{"compound": "Nb in place of one Si atom 2.5 Å below the Si-terminated tetragonal MoSi2(112) surface", "method": "rev-vdW-DF2", "height of Nb above the clean surface's top atoms [Å]": -2.39, "displacement of Nb from the lattice site [Å]": 0.17, "distance from Nb to the nearest Si [Å]": 2.64, "distance from Nb to the nearest Mo [Å]": 2.65, "Bader charge of Nb [e]": 0.86, "largest displacement of a host atom [Å]": 0.68}
{"compound": "CH₃NCH* → CH₃N* + CH* on W(110)", "method": "harmonic transition-state theory on rev-vdW-DF2", "remark": "this method missed its lab check on barriers", "log10 of the forward rate constant in s⁻¹ (200 °C)": 7.1, "log10 of the forward rate constant in s⁻¹ (300 °C)": 8.2, "log10 of the forward rate constant in s⁻¹ (400 °C)": 8.9, "log10 of the backward rate constant in s⁻¹ (300 °C, per site at unit coverages)": -3.7}
{"compound": "NbAs", "space_group": "I4₁md", "method": "r2SCAN meta-GGA", "bulk density of states at the Fermi level [states/(eV atom)]": 0.0452}
{"compound": "amorphous InGaZnO4 (cooled at 3 K/ps)", "system": "O atom (bonded to 2 In and 1 Zn; to 2 In and 2 Zn without the defect; 3.69 Å from the defect) at an O vacancy holding one H (charge -1; as H on metal; the missing O was bonded to 2 In and 1 Zn; nearest metals Zn at 1.4 Å, Ga at 1.5 Å, In at 2.4 Å, Zn at 2.9 Å and Zn at 3.5 Å)", "method": "LAK on r2SCAN geometries", "remark": "such values missed their lab check; a learned potential made the glass; metals trap two of the electrons, and in HSE06 such forms are almost never as stable as charge +1; the sign means little, as η is near 1", "quadrupole coupling C_Q of ¹⁷O [MHz]": -2.84}
{"compound": "the reactant complex of the gas-phase abstraction Cu(dmap)2 + H → Cu(CH3N(CH2)CH2CH(CH3)O)(dmap) + H2", "system": "singlet; dmap: 1-dimethylamino-2-propoxide", "method": "r2SCAN-D4//ωB97X-D3(BJ)", "remark": "not checked against measurements", "enthalpy at 298 K relative to the separated reactants [kJ/mol]": -107.3}
{"compound": "the aqueous cleavage of the Y-O bond of Y(OH)2(H2O)-OY(OH)2(H2O) (a cluster model of Y2O3) by water", "system": "3 further explicit waters, in pure water, hydrolysis", "method": "PBE0-D3(BJ)/SMD//B3LYP-D4", "remark": "this method missed its lab check; rough, as its top isn't a saddle; the metal has fewer neighbors than in many solids, so may react far more easily than its film; the metal may hold too few waters; ωB97M-V's barriers on metals are below measured ones; forms with a further bridge, which can be much lower, were left out", "Gibbs energy barrier at 25 °C (largest rise from the reactants or any minimum reached first) [kJ/mol]": 26.9, "log10 of the Eyring rate per bond in s⁻¹ (25 °C, in pure water)": 8.1}
{"compound": "Si•(O₂Si) dangling bond near the Si(110)/SiO₂ boundary", "system": "1.4 Å into the amorphous SiO2 from interface 1, total charge 0, reaction: Si-H + HF → Si-F + H2", "method": "r2SCAN+rVV10", "remark": "one path at one site in one model; not checked against measurements", "energy of the initial state relative to the neutral passivated site alone and HF in the gas [eV]": -0.53, "energy of the transition state relative to the neutral passivated site alone and HF in the gas [eV]": 0.92, "reaction energy from separated reactants to separated products [eV]": -1.58}
{"compound": "O–Ar pair (neutral atoms, isolated)", "system": "state: lowest found, energy reference: free atoms", "method": "scalar-relativistic ωB97M-V", "remark": "not checked against measurements", "interaction energy (0.1 Å apart) [eV]": 10680.2, "interaction energy (0.125 Å apart) [eV]": 7504.1, "interaction energy (0.15 Å apart) [eV]": 5545.6, "interaction energy (0.2 Å apart) [eV]": 3294.9, "interaction energy (0.25 Å apart) [eV]": 2082.1, "interaction energy (0.3 Å apart) [eV]": 1380.5}